1. IrRu (P4/mmm), biaxially strained by +2.25% in the (001) plane: PW91 volume 14.5 Å³ per atom